Computed values

Y4Sb3Te (Pmmm, No. 47) | r2SCAN+rVV10 | volume: 29 Å³ per atom